1. OsInGa (Fdd2): r2SCAN+rVV10 volume 16.1 Å³/atom
2. LaBiGeO6 (P312): r2SCAN+rVV10 bulk modulus 143 GPa
3. Pd6AsS (No. 5): HSE06 hybrid DFT magnetic moment 0.00 μB/atom
4. Lu4CaNaRbO8 (No. 36): r2SCAN meta-GGA volume 14.1 Å³/atom
5. Ag2HgGeSe2S2 (Pc): r2SCAN meta-GGA magnetic moment 0.00 μB/atom
6. GaPHF (No. 164): r2SCAN+rVV10 volume 17.2 Å³/atom
7. lambda-Ta2O5: r2SCAN meta-GGA shear modulus 95 GPa, Young's modulus 246 GPa [experiment: Ta2O5 (phase not stated): shear modulus 58 GPa (effective C44 of textured sputtered film, surface acoustic waves), Young's modulus 119 GPa (film, e-beam deposited on Co-Cr substrate)]
8. VP2O7 (No. 2): HSE06 hybrid DFT calculated band gap 2.93 eV
9. Ti3Au2B4 (P-3m1): r2SCAN meta-GGA resistivity times mean free path 21.3 10⁻¹⁶ Ω m², resistivity times mean free path, along the best axis 18.3 10⁻¹⁶ Ω m², resistivity times mean free path, along the worst axis 31.6 10⁻¹⁶ Ω m², spin polarisation of the current, negative for the minority spin 0.00 %
10. Chevrel-phase Mo3MgSe4 (No. 2): r2SCAN meta-GGA shear modulus 29 GPa, Young's modulus 73 GPa
11. CuMo6Ti4C8As3 (No. 39): r2SCAN meta-GGA formation energy -0.43 eV/atom
12. (11-26)-oriented LaCaSb2 surface (No. 166): r2SCAN meta-GGA work function 2.82 eV
13. Al2Ir4SrSi2 (No. 139): r2SCAN meta-GGA density 11.29 g/cm³, energy above competing phases 24 meV/atom, cohesive energy 6.17 eV/atom, states at Fermi level 0.19 per eV per atom
14. BiLiTeSe (No. 160): HSE06 with spin-orbit coupling excess of the least direct gap over the band gap by HSE06 with spin-orbit coupling 0.02 eV, narrowing of HSE06's band gap by spin-orbit coupling 0.98 eV
15. GeSi (No. 166): HSE06 hybrid DFT calculated band gap 1.00 eV [experiment: Si0.5Ge0.5 (alloy, amorphous): optical gap 1.43 eV (film, hydrogenated a-Si,Ge:H, about 50 at.% Ge, magnetron sputtered, Tauc plot)]
16. Au2Ca3Se2 (No. 164): r2SCAN meta-GGA volume 26.0 Å³/atom